First-principles data

1. W₂Cr, thin (101)-oriented layer, around 12 Å thick, {310} surface in the parent cubic setting, substitutional Mo on the outermost W sites: r2SCAN mean density of states in a window of roughly ±0.2 eV centred on EF 0.668 states/eV per atom
2. Ca2Zn3In [Cm], (010) surface, 6.8 Å film: optPBE-vdW mean density of states in a window of roughly ±0.2 eV centred on EF 0.595 states/eV per atom
3. TaNb₂Co₉, thin (0001)-oriented layer, ≈12-Å-thick layer with the outermost Co substituted by Pt, indices in the ordered crystal's lattice basis: HSE06 mean density of states in a window of roughly ±0.2 eV centred on EF 0.293 states/eV per atom, spin polarization near the Fermi level -17.54 %, highest spin moment of any atom 1.445 Bohr magnetons
4. LaIrGe, thin (001)-oriented layer, ~10 Å thick, indexed on the ordered crystal's axes: r2SCAN mean density of states in a window of roughly ±0.2 eV centred on EF 0.601 states/eV per atom
5. Ti5Se4 [I4/m], (001) surface, 5.1 Å film: r2SCAN+SOC mean density of states in a window of roughly ±0.2 eV centred on EF 0.842 states/eV per atom
6. PdAg₄Zn₅ [No. 123], (101) face, thickness t = 9.1 Å: mBEEF mean density of states in a window of roughly ±0.2 eV centred on EF 0.316 states/eV per atom
7. Fe2PtNi [R-3m], (10-10) surface, 6.0 Å film: r2SCAN mean density of states in a window of roughly ±0.2 eV centred on EF 0.814 states/eV per atom, spin polarization near the Fermi level -62.19 %, highest spin moment of any atom 3.193 Bohr magnetons
8. Sc₃RuPt₂ [No. 164], (10-10) face, thickness t = 7.9 Å: PBEsol mean density of states in a window of roughly ±0.2 eV centred on EF 0.561 states/eV per atom
9. Ag2Cu3, (101) film, about 8 Å thick, with Ir for the outermost Ag: PBEsol mean density of states in a window of roughly ±0.2 eV centred on EF 0.588 states/eV per atom
10. Sc₂ZrN₂ [No. 166], (11-20) face, thickness t = 11.2 Å: BEEF-vdW mean density of states in a window of roughly ±0.2 eV centred on EF 0.666 states/eV per atom
11. La3Cu2Zn [P4/mmm], (110) surface, 10.3 Å film: PBEsol mean density of states in a window of roughly ±0.2 eV centred on EF 1.050 states/eV per atom
12. AgIn3 [P-6m2], (11-20) surface, 9.7 Å film: PBEsol (remark: doubtful) mean density of states in a window of roughly ±0.2 eV centred on EF 0.314 states/eV per atom
13. Ba3Ga2Ge2 [Immm]: HSEsol mean density of states in a window of roughly ±0.2 eV centred on EF 0.283 states/eV per atom
14. TiSi [No. 65], (100) face, thickness t = 12.6 Å: rVV10 (remark: doubtful) mean density of states in a window of roughly ±0.2 eV centred on EF 0.638 states/eV per atom
15. AuCu₂ [No. 141], (001) face, thickness t = 11.5 Å: r2SCAN+rVV10+SOC mean density of states in a window of roughly ±0.2 eV centred on EF 0.245 states/eV per atom
16. BaCaZn₂Ge₂ [No. 164], (11-20) face, thickness t = 8.7 Å: SOGGA mean density of states in a window of roughly ±0.2 eV centred on EF 0.173 states/eV per atom
17. LaAuAgGe₂ [No. 119]: HISS mean density of states in a window of roughly ±0.2 eV centred on EF 0.207 states/eV per atom
18. Ru₂Co₃ [No. 12], (100) face, thickness t = 7.2 Å: r2SCAN mean density of states in a window of roughly ±0.2 eV centred on EF 0.889 states/eV per atom, spin polarization near the Fermi level -3.39 %, highest spin moment of any atom 2.092 Bohr magnetons
19. AuAg₅ [No. 123], (110) face, thickness t = 6.1 Å: r2SCAN mean density of states in a window of roughly ±0.2 eV centred on EF 0.300 states/eV per atom
20. IrRh₂Pt [No. 123]: TM mean density of states in a window of roughly ±0.2 eV centred on EF 1.085 states/eV per atom, average vF 4.683 10⁵ m/s
21. NbMnCoGa, thin (110)-oriented layer, thickness ≈ 10 Å, Rh substituted for the outermost Co: PBEsol mean density of states in a window of roughly ±0.2 eV centred on EF 0.714 states/eV per atom, spin polarization near the Fermi level -30.79 %, highest spin moment of any atom 2.320 Bohr magnetons
22. MgYPd4Sn2 [R-3m], (11-20) surface, 11.5 Å film: r2SCAN mean density of states in a window of roughly ±0.2 eV centred on EF 0.437 states/eV per atom
23. Na₂TiNi₂S₄ [No. 12]: PBEsol mean density of states in a window of roughly ±0.2 eV centred on EF 0.643 states/eV per atom, Voigt–Reuss–Hill shear modulus 29.36 GPa, Hill-averaged Young's modulus 76.14 GPa, Hill-averaged Poisson ratio 0.297, isotropic aggregate VP 5.144 km s⁻¹, transverse acoustic velocity vT in polycrystalline form 2.766 km s⁻¹
24. Al₈Si [No. 139], (101) face, thickness t = 14.4 Å: r2SCAN (remark: doubtful) mean density of states in a window of roughly ±0.2 eV centred on EF 0.437 states/eV per atom